Formula & Symmetry & Case & Method & Remark & Result \\
\hline
aqueous-phase scission of the silicon–oxygen bond in Si(OSiH$_{3}$)F$_{2}$-OSiH$_{3}$ (a molecular model for SiO$_{2}$) by the F⁻ ion & - & 1 further explicit water, etchant at 1 mol/L, associative path & ωB97M-V/C-PCM//B3LYP-D4 & this method missed its lab check; with so few waters the barrier may be far off & Gibbs free energy barrier at 25 °C (largest rise from the reactants or any preceding minimum) 82.5 kJ mol⁻¹; per-bond log10 TST rate (rate in s⁻¹) for 1 M etchant at T = 25 °C -1.7 \\
nitrogen vacancy (V_N) in the vicinity of the Si$_{2}$N$_{2}$O/Si(001) interface & - & 0.2 Å into the Si from interface 1 & HISS & one site in one model; the defect moves or rebonds away from this site; the same calculation in HSE06 missed its lab check & E$_{t}$ − E$_{v}$ (+1/0), Si 0.81 eV \\
Sc–N bond cleavage in Sc(OH)$_{2}$(H$_{2}$O)-NHSc(OH)$_{2}$(H$_{2}$O) (a cluster model of ScN) by H$_{3}$PO$_{4}$ in aqueous solution & - & 3 further explicit waters, etchant at 1 mol/L, a path on which the metal first binds the new group & LC-ωPBE-D3(BJ)/SMD//B3LYP-D4 & this method missed its lab check; the change with temperature is unreliable; the metal has fewer neighbors than in many solids, so may react far more easily than its film; the metal may hold too few waters; ωB97M-V's barriers on metals are below measured ones; forms with a further bridge, which can be much lower, were left out & per-bond log10 TST rate (rate in s⁻¹) for 1 M etchant at T = 80 °C 2.9; per-bond log10 TST rate (rate in s⁻¹) for 1 M etchant at T = 160 °C 4.8 \\
α-cristobalite SiO$_{2}$(101) slab with single (Q3) silanols at a coverage of 4.9 nm⁻² & - & C atom (in C4H10GaO3; bonded to 3 H and C) of the adsorbed product of the step O-GaEt2* + O3 → O-GaEt(CH2CH2-OOOH)* (earlier: GaEt3 binds at O-H and loses Et as C2H6), coverage 0.61 per nm² & r2SCAN+rVV10 & the product may have lower forms & d(C–H) 1.09 Å; C–C bond length 1.53 Å; z − z(top heavy atom of the adsorbate-free surface) 2.9 Å \\
4H-carborundum & P6$_{3}$mc & Si-site Nb, 4H polytype, charge 0, spin 1/2, on the quasi-cubic site of Si, about C1 symmetry, nucleus: Si with 4 C at 1.86 to 1.91 Å, 3.03 Å from the atom with the most spin & r2SCAN on HSE06 geometries & not fully relaxed; the isotropic part lacks core polarization & Fermi-contact hyperfine coupling a for silicon-29 -62.6 MHz; A$_{dip}$(²⁹Si) (A∥ = A$_{iso}$ + 2A_dip) -1.73 MHz \\
freestanding (111) film of cubic-phase CeO$_{2}$ (fluorite, space group Fm-3m) with a thickness of 5 cation layers & - & with 3 HCl taken up on each face per 51 Å² cell & r2SCAN on r2SCAN+rVV10 geometries & not checked against measurements; sensitive to the arrangement of H & magnitude of the vacuum-level step across the film 0.00 eV \\
Mo$_{3}$Al & Pm-3n & neutral vacant Mo site, rich limits set by the pure elements or spontaneous vacancies, ignoring other compounds & r²SCAN & not checked against measurements & formation energy in the Mo-rich limit 3.36 eV; formation energy in the Al-rich limit 3.02 eV \\
freestanding rutile-type SnO$_{2}$ (P42/mnm) nanosheet with (110) faces and a thickness of 6 cation layers & - & 2×1 cell, bare, doped with 2 N for O and 1 O vacancy per 43 Å² cell, dopants in the outermost cation layer & r2SCAN on r2SCAN+rVV10 geometries & the same calculation in r2SCAN+rVV10 missed its lab check & segregation energy relative to dopants at the film center (negative when segregation is favored) -1.226 eV per N \\
bilayer of SnSSe (S-Sn-Se from the bottom) on SnSSe (Se-Sn-S from the bottom) in AcB CbA stacking & - & sites lettered from the bottom, anions in capitals & rev-vdW-DF2 with spin-orbit coupling & not checked against measurements & zone-center VBM energy with the top-side vacuum level set to zero -6.038 eV; proportion of the valence-band-edge state localised in layer 1 from the bottom 50 %; proportion of the valence-band-edge state localised in layer 2 from the bottom 50 %; M-point conduction-band minimum (CBM) measured from the upper-surface vacuum level -5.524 eV; contribution of layer 1 from the bottom to the conduction band minimum 50 %; contribution of layer 2 from the bottom to the conduction band minimum 50 % \\
the reaction Ir(CH2CHCHCH2)(Cp)* → Ir(CH2CHCHCH)(Cp)* + H* on Ir(100) & - & - & optB88-vdW//rev-vdW-DF2 & the same calculation in rev-vdW-DF2 missed its lab check & forward activation barrier from the adsorbed reactant 1.23 eV; TS energy vs. gas-phase reactant -0.20 eV \\
initially unpassivated niobium (110) surface with nitrogen adsorbed to an areal density of 4.3 atoms/nm² & - & 0.92 nm² cell & r2SCAN+rVV10 & this method missed its lab check on level shifts & φ 4.35 eV; work function change relative to the unmodified surface -0.34 eV \\
2H-WSe2 & P63/mmc & Cl on Se's site next to Ta on W's site, 2H polytype, at the measured lattice, charge 0, Cs symmetry & HSE06 & - & ⟨d(Cl–W)⟩ over 2 W neighbors of the defect Cl 2.455 Å \\
monoclinic gallium sesquioxide & - & Ga-site Li complexed with Ga-site Sn, charge +1, spin 1, on the Ga site with 4 O at a mean 1.84 Å and the Ga site with 6 O at a mean 2.00 Å, about Cs symmetry, nucleus: Ga with 4 O at 1.82 to 1.86 Å, 3.31 Å from the atom with the most spin, mean of 2 alike & DD-PBE0 on HSE06 geometries & the sign means little, as η is near 1 & C$_{Q}$(⁶⁹Ga) 17.6 MHz \\
hydrogen-terminated silicon (110) with one Si-H bond per top-layer atom & - & etch step (*Si)(*SiH)2Si• + HCl(g) → (*Si)(*SiH)2SiCl + H(g) (the dangling bond taking Cl from HCl), 1.25 nm² cell & HSE06-D3(BJ)//r2SCAN+rVV10 & its k-points omit Γ, so the gap may be too wide & calculated E$_{g}$ of the thin slab before reaction, surface states included 1.57 eV; E$_{HOMO}$ − E$_{vac}$ of the slab before reaction -5.28 eV; lowest unoccupied level of the slab relative to the vacuum level before reaction -3.71 eV; calculated band gap E$_{g}$ of the thin slab after reaction (surface states included, any gas-phase product removed) 2.51 eV; highest occupied energy level of the slab relative to vacuum after the reaction step and removal of any gaseous product -5.71 eV; slab LUMO energy vs. vacuum after reaction, with any gas-phase product removed -3.20 eV \\
reaction Al(C2H5)2(EtCp)* → Al(C2H5)2* + (EtCp)* on Al-terminated NiAl(100) & - & - & RPBE//rev-vdW-DF2 & - & TS energy vs. gas-phase reactant -0.29 eV \\
hydroxylated wurtzite ZnO(0001), with 5.6 bridging OH per nm² & - & N atom (in C8H24N4Ta; bonded to 2 C and Ta; N-C 1.44 to 1.46 Å, N-Ta 2.10 Å; one of 2 alike) of the adsorbed product of the step O-H* + Ta(NMe2)5 → O-Ta(NMe2)4* + HNMe2, coverage 0.92 per nm² & r2SCAN on r2SCAN+rVV10 geometries & the slab has an unscreened polarization field; the product may have lower forms & ground-state Bader charge of N -1.26 e; Q$_{Bader}$ of N (final state, incl. core-hole charge) -1.19 e; extra electrons in the adsorbate's Bader volumes with the core hole relative to the ground state (overestimate of charge transfer) 0.23; highest minus lowest initial-state N 1s core-level shift (CLS) among like atoms 0.09 eV \\
zirconium-doped zinc blende ZnO, 2.08% of cation sites, with vacancy compensation on 2.08% of cation sites & - & stress-free, one quasi-random Zn46ZrO48 cell & r²SCAN & not checked against measurements & a 4.564 Å \\
adsorbed SiHI$_{2}$ on the Si-terminated tetragonal-phase WSi$_{2}$(112) slab with a preadsorbed CH$_{3}$ coverage of 4.8 nm⁻² & - & 1.24 nm² cell & rev-vdW-DF2 & this method missed its lab check on clean surfaces; the surface itself rearranges; the layer rearranges into a higher form than its reference, and a lower one may exist; an adsorbed state may be short-lived & ΔE$_{ads}$ relative to the clean surface (positive = weaker adsorption) 1.17 eV \\
InMe3 adsorbed on GaAs(100)-(2×2), ending in As-S pairs & - & coverage 0.78 per nm², intact & HSE06-D3//r2SCAN+rVV10 & not checked against measurements; at best metastable, as a reacted form is lower in r2SCAN+rVV10 & binding energy to the surface (negative if bound) -1.07 eV \\
amorphous-phase CaMgSi$_{2}$O$_{6}$ & - & one He atom, at one cell's lowest site, centred 2.9 Å from the nearest atom of the undisturbed glass, closest contact He to O 2.91 Å & rev-vdW-DF2 on r2SCAN+rVV10 geometries & not checked against measurements; a learned potential made the glass & gas insertion energy E$_{ins}$ (w.r.t. the free gas, negative for binding) -0.04 eV \\
oxygen-vacancy–hydrogen complex near the interface of o-HfO$_{2}$(100) grown on a-SiO$_{2}$ & - & 0.3 Å into the orthorhombic HfO2 from interface 1 & HSE06 & one site in one model; the passivant doesn't stay bonded at the defect; its depth differs with its charge; this method missed its lab check & trap energy above the o-HfO$_{2}$ valence band maximum, +3/+1 transition 3.42 eV \\
amorphous-phase InGaZnO$_{4}$ & - & reaction Zn-O + H2 → Zn-H + H-O of one molecule with one Zn-O bond, at one 1.97 Å bond picked for a low transition state, with the attacked Zn bonded to 4 O, and the leaving O to 2 Zn and 2 In at angles of 84°, 113° and 166° to the bond, at the transition state & r2SCAN+rVV10 & a learned potential made the glass; reducing the cations instead may be far more favourable & imaginary normal-mode frequency with the remainder of the glass matrix immobilized 529 cm⁻¹; Zn(attacked)–O(leaving) distance 2.75 Å; Zn–H distance (attacked atom to the molecule's attacking atom) 1.87 Å; distance of the transferred hydrogen from the incoming molecule's attacking hydrogen 0.88 Å; leaving O–transferred H separation 1.39 Å \\
bare Mo(110) & - & band of the skeletal bend at C bonded to two C, Mo and N (mixed with the Mo-C stretch of C bonded to two C, Mo and N; the highest in wavenumber of 3 such; one mode per cell) at the reacting site after the step aniline → NHPh* + H* (aniline dissociates at a bond to H), 1.1 nm² cell & r2SCAN+rVV10 & such values missed their lab check in r2SCAN+rVV10; the product may have lower forms & harmonic frequency 629 cm⁻¹ \\
GaP (gallium monophosphide) & - & Ga-site Pd, in its lowest form at each charge & HSE06 & the spin is unsure; not checked against measurements & (-1/-2) charge transition level above the VBM at -1.5% hydrostatic volume change 1.431 eV; (-1/-2) charge transition level above the VBM at +1.5% hydrostatic volume change 1.416 eV; defect level (-1/-2) above E$_{v}$ with -2% biaxial strain in the (001) plane, in the energetically preferred orientation 1.397 eV; defect level (-1/-2) above E$_{v}$ with +2% biaxial strain in the (001) plane, in the energetically preferred orientation 1.209 eV; ε(-1/-2) − E$_{VBM}$ for the lowest-energy orientation under [110] uniaxial stress at -1% strain 1.346 eV; ε(-1/-2) − E$_{VBM}$ for the lowest-energy orientation under [110] uniaxial stress at +1% strain 1.411 eV \\
CHCCHC adsorbed on Al/Cu-terminated θ-CuAl$_{2}$(101) & - & - & r2SCAN+rVV10//rev-vdW-DF2 & the same calculation in rev-vdW-DF2 missed its lab check & formation energy referenced to gas-phase CH$_{4}$ and H$_{2}$ 7.04 eV \\
initially bare α-MoO3(010), after adsorbing 5.4 HBr per nm² & - & 1.29 nm² cell & r2SCAN+rVV10 & a rebuilt layer, which a real surface needn't reach; the slab may be too thin & valence band maximum of the slab's upper half relative to vacuum -7.73 eV; E$_{LUMO}$ − E$_{vac}$ for the upper half of the slab -6.32 eV \\
Ni3Al & Pm-3m & antisite disorder, long-range order parameter 0.00, where 1 is ordered and 0 random, begun with parallel moments, atoms at rest, averaged over directions, two spin channels in parallel & PBEsol + Kubo-Greenwood & not checked against measurements; spin mixing could raise it; any ferromagnetism of this host is weak, and may not be real & electrical resistivity in the T → 0 limit 51.1 uOhm cm \\
oxidation of the Si-C bond of Si(OH)F$_{2}$-CH$_{3}$ (model cluster, low-k organosilicate) by aqueous PAA & - & 3 further explicit waters, etchant at 1 mol/L, multistep oxidation & PBE0-D3(BJ)/SMD//B3LYP-D4 & this method missed its lab check; the change with temperature is unreliable & per-bond log10 TST rate (rate in s⁻¹) for 1 M etchant at T = 80 °C -6.5 \\
β-Si3N4(0001) with 6.0 NH2 and 6.0 NH per nm² & - & band of the symmetric N-H stretch of hydrogen-bonded NH2 bonded to Si (one mode per cell) at the reacting site after the step N-H* + RuCp2 → N-Ru(C5H5)* + CpH, 1.5 nm² cell & HSE06-D3(BJ) & the product may have lower forms & mean length of the bonds involved in the stretch 1.010 Å \\
MgZn$_{7}$Se$_{8}$ & F-43m & Se-site Ge, an ordered alloy, on the 16e site with 4 Zn neighbours at a mean 2.47 Å & r²SCAN & this charge state isn't settled & Q$_{Bader}$(Ge), q = +2 0.19 e; Q$_{Bader}$(Ge), q = +1 -0.08 e \\
HfZrO$_{4}$ (hafnium zirconate) & Pc & Hf-site Ga complexed with Hf-site Ta, polar orthorhombic phase, Hf and Zr in alternate (001) planes, charge +1, spin 1/2, about C1 symmetry, nucleus: Zr with 7 O at 2.01 to 2.35 Å, 2.35 Å from the atom with the most spin & PBEsol on HSE06 geometries & a lower, rearranged state exists; the isotropic part lacks core polarization & anisotropic component (A∥ − A$_{iso}$)/2 of the ⁹¹Zr hyperfine tensor -0.61 MHz \\
V$_{2}$N (divanadium nitride) & P-31m & vacancy-mediated migration of Re, on V's site, paired with a vacancy of V, rich limits set by the pure elements or spontaneous vacancies, ignoring other compounds & PBEsol on r2SCAN geometries & the same calculation in r2SCAN missed its lab check; diffusion in real samples may be far faster & V-rich activation energy for diffusion via equilibrium vacancies 6.04 eV; N-rich activation energy for diffusion via equilibrium vacancies 4.35 eV \\